crystal, space group, functional, remark, result
Ca₅MnSe₆, C2/m, r²SCAN+rVV10 shifted to the HSE06 gap, -, photon energy at which the direct absorption coefficient reaches 1 μm⁻¹ 3.70 eV; calculated absorption threshold measured from the band-gap energy 0.73 eV; photon energy at which the direct absorption coefficient reaches 10 μm⁻¹ 4.23 eV; direct absorption coefficient at 589 nm 0.00 per μm; η_max of an ideal 0.5 μm thick solar cell (direct transitions only) 1.0 %
Ag(C₈H₆ON₄S)(PF₆), Cm, r²SCAN+rVV10, -, band gap pressure coefficient -44.9 meV/GPa; calculated dE_g/d ln V 0.97 eV; calculated V(∂Eg^dir/∂V) 0.97 eV; bulk modulus B 21.6 GPa
Y₄NiCu₃, Pm, DFT (r2SCAN), -, shear modulus μ 27.5 GPa; modulus of elasticity in tension 73.6 GPa; Poisson's ratio ν 0.34; volumetric mass density 5.95 g cm⁻³; bulk modulus B 74.8 GPa; universal elastic anisotropy (AU) 0.17
TlMn(SeO₄)₂, C2/m, DFT (r2SCAN), -, principal EFG component Vzz at the Se site -7.11 ×10²¹ V/m²; asymmetry parameter η of the Se EFG tensor 0.36
ThGeS, I4/mmm, DFT (r2SCAN), -, "mean ε2 over 800–2500 nm (interband only, no Drude term) 7.6"
NiAu₆Zn, P4/mmm, DFT (r2SCAN), -, ⟨V_Bader⟩(Ni) 11.7 Å3; ⟨V_Bader⟩(Au) 17.8 Å3; ⟨V_Bader⟩(Zn) 11.3 Å3
Cs2As3, Fmmm, DFT (r2SCAN), -, electronic band gap at the r2SCAN level without SOC 0.70 eV
Sr₃Sn₂O₇, Cmcm, DFT (r2SCAN), -, CBM effective mass 0.42 m₀
β-CaB₄O₇, -, r²SCAN with spin–orbit coupling, -, magnitude of the valence-band spin splitting 0.00 meV; energy separation of the spin-split conduction bands 0.00 meV
Mg₂MnGaN₄, Pmn2₁, DFT (r2SCAN), -, bulk modulus B 156 GPa
Ag₅Cr₂F₁₂, C2/m, r²SCAN+U, -, ⟨μ_spin(Cr)⟩ including induced moments 3 μ_B
SrPuO₃, Pnma, DFT (r2SCAN), -, net magnetization 0.8 Bohr magnetons per atom
C₁₂H₁₂CuN₂O₇S, P-1, r²SCAN+rVV10, -, "calculated smallest direct band-gap energy Eg,dir 1.77 eV"
C₆H₁₅ClN₂S, P-1, r²SCAN+rVV10 shifted to the HSE06 gap, -, photon energy at which the direct absorption coefficient reaches 1 μm⁻¹ 4.46 eV; calculated absorption threshold measured from the band-gap energy 0.01 eV; photon energy at which the direct absorption coefficient reaches 10 μm⁻¹ 4.82 eV; direct absorption coefficient at 589 nm 0.00 per μm; η_max of an ideal 0.5 μm thick solar cell (direct transitions only) 0.0 %
Ti₃RhP₂, P-4m2, DFT (r2SCAN), -, reflectance at a wavelength of 450 nm 53 %; reflectance at a wavelength of 550 nm 57 %; reflectance at a wavelength of 633 nm 56 %; reflectance at a wavelength of 650 nm 58 %
Nd5Tc2O12, C2/m, r²SCAN shifted to the HSE06 gap, 4f levels left out, calculated absorption threshold measured from the band-gap energy 0.07 eV; photon energy at which the direct absorption coefficient reaches 10 μm⁻¹ 1.24 eV; direct absorption coefficient at 589 nm 0.00 per μm; η_max of an ideal 0.5 μm thick solar cell (direct transitions only) 13.3 %